DFT results

| compound | symmetry | system | theory | remark | result | expt. |
|---|---|---|---|---|---|---|
| rhombohedral Al1 Ga1 O3(11-20) surface | #161 | 7.3 Å film | GGA-PBEsol | - | specific surface energy 1.82 J m-2 | - |
| hexagonal Mo1 N1 | #194 | - | rVV10 | - | near-Fermi-level density of states (DOS, window half-width ≈ 0.4 eV) 0.392 states/eV per atom | - |
| orthorhombic As3 Ga2 In1(100) surface | #44 | 4.1 Å film | HSEsol | - | calculated energy gap 2.18 eV | - |
| 4H-SnS2 | - | two-dimensional crystal, 4 layers | rSCAN | - | E_vac − E_VBM 7.06 eV | SnS2 (P-3m1): ionisation energy = 6.44 eV (single crystal, 300 K, slight surface contamination, possible band bending, XPS) |
| Ca4Hf3ZrS12 | Pm | - | r²SCAN | doubtful: it includes the strain energy of another functional's geometry | enthalpy of mixing ΔH_mix from the Pnma end members CaZrS3 and CaHfS3 0.089 meV per atom | - |
| orthorhombic Al3 As2 Sb1 | #44 | neutral antimony vacancy, 30-atom cell, from the pure elements | AM05 | doubtful: it includes the strain energy of another functional's geometry | formation energy 3.10 eV | - |
| monoclinic C1 Ge3 Si7 Sn3 | #8 | - | PET-MAD-S 1.6 (machine-learned potential) | - | cell volume per atom 21.8 Å3/atom | - |
| tetragonal Ge2 Ir1 Ni3 Si2(100) surface | #107 | 9.3 Å film | CHGNet 0.3.0 (machine-learned potential) | - | specific surface energy 0.48 J m-2 | - |
| In2GaN3 | P63mc | O substituting for N (next to 1 Ga and 3 In), 1 in 18 | GGA-PBEsol | - | a-axis length 3.418 Å; c-axis lattice parameter 16.82 Å; ⟨d⟩ from the doped site to its 4 NNs 2.139 Å; relative change in mean atomic volume 0.514 % | - |
| rhombohedral ordered Sc0.5Al0.5N | #166 | neutral native nitrogen interstitial, 32-atom cell | TPSS | - | calculated electronic gap between occupied and empty levels 0.000 eV | - |
| rhombohedral ordered SnS0.2Se0.8(11-20) surface | #166 | 4.2 Å film | PET-OMAD-S (machine-learned potential) | - | specific surface energy 0.23 J m-2 | - |
| Au2PdIn | P4/mmm | - | GGA-PBEsol | - | cell volume per atom 17.0 Å3/atom | - |